Simulation summary

## G-phase MnAl12, substitutional Sn on the Al site (SnAl), 1 in 24
r2SCAN+rVV10 results
DOS within ~0.4 eV of EF: 0.283 states/eV per atom

## WMoSiGe3 (space group Amm2), neutral W-on-Mo antisite, 36-atom cell, from the pure elements
r2SCAN+SOC results
remark: doubtful: it includes the strain energy of another functional's geometry
ΔEf: 0.7 eV